According to r2SCAN meta-GGA, CrCoKF6 in I-4m2 has a density of 3.59 g/cm³, an energy relative to competing phases of 27 meV per atom and a cohesive energy Ec of 4.41 eV per atom.
According to r²SCAN+D4, C7H12N2Cl2 in Cmcm has a density of 1.35 g/cm³ and an energy relative to competing phases of 243 meV per atom.
According to DFT (PBE), BiOF (bismuth oxide fluoride) in I4/m has a density of 6.43 g/cm³, an energy relative to competing phases of 100 meV per atom and a cohesive energy Ec of 3.97 eV per atom. In experiments on BiOF (E0_1 type, P4/nmm), the density is 9.1 g/cm³.
At the r2SCAN meta-GGA level, MnBeN2 in I-42d shows a density of 4.21 g/cm³, an energy relative to competing phases of 199 meV per atom, a cohesive energy Ec of 4.76 eV per atom and a N(EF) of 0.31 per eV per atom.
According to r²SCAN+rVV10, Nb2BaKSe6 in Cm has a density of 5.22 g/cm³, a cohesive energy Ec of 4.63 eV per atom and a N(EF) of 0.106 per eV per atom.
At the r²SCAN+rVV10 level, Ag3SBr in Pm-3m shows a density of 6.39 g/cm³, an energy relative to competing phases of 74 meV per atom and a cohesive energy Ec of 2.98 eV per atom.
According to r²SCAN+rVV10, VNa2Se2 in P-3m1 has a density of 3.92 g/cm³ and a cohesive energy Ec of 3.53 eV per atom.
According to r²SCAN+U, FeP2O6 in I-42m has a density of 2.00 g/cm³.
At the r2SCAN meta-GGA level, Cu2Li4Na3Cl11 in P-1 shows a density of 2.37 g/cm³, an energy relative to competing phases of 37 meV per atom and a cohesive energy Ec of 3.23 eV per atom.
At the DFT (PBE) level, LaFe3Co2 in P6/mmm shows a density of 7.69 g/cm³, an energy relative to competing phases of 91 meV per atom, a cohesive energy Ec of 4.82 eV per atom and a N(EF) of 1.03 per eV per atom.
At the r2SCAN meta-GGA level, ZnEu2H4Br2 in C2 shows a density of 4.84 g/cm³, an energy relative to competing phases of 44 meV per atom and a cohesive energy Ec of 2.99 eV per atom.
According to r²SCAN+U, MnCuF4 in Pc has a density of 4.42 g/cm³ and an energy relative to competing phases of 13 meV per atom.
At the r²SCAN+rVV10 level, U2PbO4Cl4 in C2/m shows a density of 5.95 g/cm³, an energy relative to competing phases of 29 meV per atom and a cohesive energy Ec of 5.51 eV per atom.
At the r²SCAN+rVV10 level, KCuThSe3 in Cmcm shows a density of 5.84 g/cm³, an energy relative to competing phases of -44 meV per atom and a cohesive energy Ec of 4.78 eV per atom.
At the r²SCAN+rVV10 level, Cu3LiS2 in Ibam shows a density of 4.15 g/cm³ and a cohesive energy Ec of 3.82 eV per atom.
At the DFT (PBE) level, MoS2Cl3 in P-1 shows a density of 2.65 g/cm³ and a cohesive energy Ec of 3.51 eV per atom.
According to r²SCAN+rVV10, CdPbOF2 in Cmcm has a density of 8.05 g/cm³, an energy relative to competing phases of 14 meV per atom and a cohesive energy Ec of 3.88 eV per atom.
According to DFT (PBE), LiBS2 in Pna21 has a density of 2.26 g/cm³ and a cohesive energy Ec of 4.28 eV per atom.
At the r2SCAN meta-GGA level, AlPt4Si in P31m shows a density of 15.60 g/cm³, an energy relative to competing phases of 146 meV per atom, a cohesive energy Ec of 5.88 eV per atom and a N(EF) of 0.34 per eV per atom.
According to r2SCAN meta-GGA, CaB2O4 (calcium metaborate) in C2/c has a density of 2.72 g/cm³, an energy relative to competing phases of 25 meV per atom and a cohesive energy Ec of 6.60 eV per atom. Experiment gives CaB2O4 (calciborite, Pccn) a density of 2.88 g/cm³ (directly measured, natural mineral).
At the r2SCAN meta-GGA level, EuCa3N2I2 in Pm shows a density of 4.92 g/cm³, an energy relative to competing phases of 12 meV per atom and a cohesive energy Ec of 3.94 eV per atom.
At the r²SCAN+rVV10 level, cubic perovskite cesium germanium tribromide shows a density of 4.46 g/cm³, an energy relative to competing phases of 10 meV per atom and a cohesive energy Ec of 3.09 eV per atom.
At the r2SCAN meta-GGA level, Ga4NiCuS8 in P1 shows a density of 3.83 g/cm³ and a cohesive energy Ec of 3.78 eV per atom.
At the r²SCAN+rVV10 level, CuFe2Se4 in Pban shows a density of 5.16 g/cm³, a cohesive energy Ec of 3.82 eV per atom and a N(EF) of 0.56 per eV per atom.
At the r2SCAN meta-GGA level, Tl2BF5 in I-42m shows a density of 5.80 g/cm³, an energy relative to competing phases of 192 meV per atom and a cohesive energy Ec of 4.25 eV per atom.
According to r²SCAN+rVV10, TaInS3I in P-1 has a density of 4.11 g/cm³, an energy relative to competing phases of 150 meV per atom and a cohesive energy Ec of 4.42 eV per atom.
According to r²SCAN+rVV10, Co2O2(SO4)·3H2O in P1 has a density of 2.93 g/cm³, an energy relative to competing phases of 32 meV per atom and a cohesive energy Ec of 4.14 eV per atom.
At the r2SCAN meta-GGA level, Mn3CuKS4 in Cmme shows a density of 3.10 g/cm³, an energy relative to competing phases of 51 meV per atom and a cohesive energy Ec of 3.94 eV per atom.
At the r2SCAN meta-GGA level, NiTh in Pnma shows a density of 11.02 g/cm³, an energy relative to competing phases of 72 meV per atom, a cohesive energy Ec of 5.62 eV per atom and a N(EF) of 0.71 per eV per atom.
According to r²SCAN+rVV10, CrMoAt6 in R3 has a density of 7.72 g/cm³ and an energy relative to competing phases of 20 meV per atom.
At the DFT (PBE) level, Fe2O3 (iron(III) oxide) in P3_121 shows a density of 3.37 g/cm³, an energy relative to competing phases of 114 meV per atom and a cohesive energy Ec of 5.01 eV per atom. Experiment gives Fe2O3 (R-3c) a cohesive energy of 4.9838 eV per atom (298 K). Experiment gives Fe2O3 (haematite, R-3c) a density of 5.2 g/cm³.
At the r²SCAN+U level, Fe4Nd3O12 in Pm shows a density of 6.31 g/cm³, an energy relative to competing phases of 84 meV per atom and a N(EF) of 0.07 per eV per atom.